DFT results

Compound	Space group	Case	Theory	Remark	Result
YAlO3	Imma	-3% uniaxial strain along [100], other dimensions held	HSE06	-	theoretical direct band gap 6.019 eV
aluminium niobate	I4̄m2, #119	-	M08-HX	-	theoretical direct band gap 6.369 eV
Zn₂Mg₂STe₃	Cm, #8	-	r2SCAN	-	theoretical direct band gap 1.638 eV
AlIn₂P₂As	I4̄m2, #119	biaxial ε_∥ = +1.6%, (001) plane	HSE06	-	theoretical direct band gap 1.683 eV
MgIrGa	I4mm	-	PBEsol	-	density of states within about 0.2 eV of the Fermi energy 0.405 states/eV per atom; mean Fermi speed 3.402 10⁵ m/s
Bi₃RbCs₂Te₂SSe₃	P1, #1	-	r2SCAN	-	formation energy per atom -0.83 eV atom⁻¹
PtRh₂YB	P4/mmm, #123	constrained to the LaRh₂PtB lattice	PBEsol	doubtful	ρ(300 K) 16.7 μΩ·cm
NbWRuC	P-6m2	-	SevenNet-l3i5 (machine-learned potential)	-	stiffness matrix element C11 312.3 GPa; stiffness matrix element C12 225.9 GPa; stiffness matrix element C13 267.9 GPa; stiffness matrix element C33 397.9 GPa; stiffness matrix element C44 -67.54 GPa